{"formula": "TaH(NH3)Cp2 adsorbed on N-terminated ε-TaN(10-11)", "xc": "rev-vdW-DF2", "remark": "an adsorbate's ring lies on the surface, and has nearly left its metal", "maximum Ta-H bond length within the adsorbate [Å]": 2.02, "C–H bond distance in the adsorbate [Å]": 1.15, "Ta–N bond distance in the adsorbate [Å]": 2.31}